Computed values

SnCdSSe (space group Pmm2)
functional: PET-OMat-S (machine-learned potential)
remark: without LO-TO splitting
highest Γ-point phonon frequency: 208 1/cm

MnFeNi6 (space group Cmmm)
functional: MACE-MPA-0 (machine-learned potential)
remark: without LO-TO splitting
highest Γ-point phonon frequency: 268 1/cm